PtSe2 (R-3m), T = 600 K by r²SCAN+rVV10 → median speed of heat-carrying phonons along the highest-κ direction 2.1 km/s, median lifetime of heat-carrying phonons along the direction of highest thermal conductivity 25 ps
BaAu2GeSe3S (P1), T = 300 K by r²SCAN+rVV10 → κ-weighted median phonon group velocity for transport along the least conductive direction 0.82 km/s, median lifetime of phonons carrying heat along the worst-conducting direction 11 ps
SrPd(SeO3)2 (C2/c), T = 600 K by r²SCAN → median speed of heat-carrying phonons along the highest-κ direction 1.7 km/s, median lifetime of heat-carrying phonons along the direction of highest thermal conductivity 1.9 ps
Sr3Fe2O4Cl2 (I4/mmm), at 600 K by r²SCAN+U → median speed of heat-carrying phonons along the highest-κ direction 2.4 km/s, median lifetime of heat-carrying phonons along the direction of highest thermal conductivity 1.2 ps
SrV4O9 (P4/n), T = 600 K by r²SCAN+U → median speed of heat-carrying phonons along the highest-κ direction 2.7 km/s, median lifetime of heat-carrying phonons along the direction of highest thermal conductivity 6.6 ps
BiSbTe2S (R3m), T = 300 K by r²SCAN+rVV10 → median speed of heat-carrying phonons along the highest-κ direction 1.2 km/s, median lifetime of heat-carrying phonons along the direction of highest thermal conductivity 12 ps
AgCrTeF2 (P4/mmm), T = 300 K by r²SCAN → κ-weighted median phonon group velocity for transport along the least conductive direction 1.5 km/s, median lifetime of phonons carrying heat along the worst-conducting direction 17 ps
Ge(PO4)F (Pnma), T = 600 K by r²SCAN → median speed of heat-carrying phonons along the highest-κ direction 3.3 km/s, median lifetime of heat-carrying phonons along the direction of highest thermal conductivity 2.2 ps
Mn2PtS6 (C2/m), T = 600 K by r²SCAN+rVV10 → κ-weighted median phonon group velocity for transport along the least conductive direction 1.5 km/s, median lifetime of phonons carrying heat along the worst-conducting direction 32 ps
AgGa5S8 (P-42m), T = 600 K by r²SCAN → κ-weighted median phonon group velocity for transport along the least conductive direction 1.9 km/s, median lifetime of phonons carrying heat along the worst-conducting direction 29 ps
WMoTe2S2 (P-6m2), at 300 K by r²SCAN+rVV10 → median speed of heat-carrying phonons along the highest-κ direction 2.1 km/s, median lifetime of heat-carrying phonons along the direction of highest thermal conductivity 50 ps
MgGe(PO4)2 (C2/m), T = 300 K by r²SCAN → median speed of heat-carrying phonons along the highest-κ direction 3.6 km/s, median lifetime of heat-carrying phonons along the direction of highest thermal conductivity 5.3 ps
NbSe3 (P21/m), T = 300 K by r²SCAN+rVV10 → median speed of heat-carrying phonons along the highest-κ direction 1.7 km/s, median lifetime of heat-carrying phonons along the direction of highest thermal conductivity 15 ps
TlAs2O6 (P-31m), T = 600 K by r²SCAN → κ-weighted median phonon group velocity for transport along the least conductive direction 1.8 km/s, median lifetime of phonons carrying heat along the worst-conducting direction 11 ps
P2S3 (Pmn21), T = 300 K by r²SCAN+rVV10 → median speed of heat-carrying phonons along the highest-κ direction 2.5 km/s, median lifetime of heat-carrying phonons along the direction of highest thermal conductivity 5.2 ps
NaTbSe2 (R-3m), T = 300 K by r²SCAN+rVV10 → κ-weighted median phonon group velocity for transport along the least conductive direction 1.1 km/s, median lifetime of phonons carrying heat along the worst-conducting direction 12 ps